| Compound | Symmetry | Method | Mean hole mass in HSE06 [mₑ] | lab value |
|---|---|---|---|---|
| SnTiO3 | #160 | HSE06 with spin-orbit coupling where it matters, averaged at 300 K | 0.66 | - |
| γ-GeTe | - | HSE06 with spin-orbit coupling where it matters, averaged at 300 K, over all directions | 0.09 | GeTe (R3m): hole mass 0.3 m_e (2e+20 carriers per cm³, density-of-states) |